First-principles data

crystalline V3TaC4 gate on a-ZrO2, with 7 interfacial O atoms per nm²
functional: DFT-r2SCAN
remark: a learned potential made the glass; this method failed its lab check
effective work function: 3.981 eV

Cu3Al gate on a-ZrO2
functional: DFT-r2SCAN
remark: a learned potential made the glass; this method failed a lab check: effective work function on HfO₂
effective work function: 3.921 eV